First-principles data

* bare (1-102) surface of α-Al2O3, surface Al atom (bonded to 5 O, and to O of the adsorbate; 0.3 Å below the adsorbate-free surface's top heavy atom; one of 2 alike) beside intact adsorbed acetylacetone (enol), surface coverage 0.82 nm⁻²: r2SCAN on r2SCAN+rVV10 geometries (remark: at best metastable, as a reacted form is lower) ground-state q_Bader(Al) 2.52 e, final-state Bader charge of Al, including the core-hole charge 2.98 e, max–min spread in initial-state Al 2p3/2 chemical shifts among like atoms 0.10 eV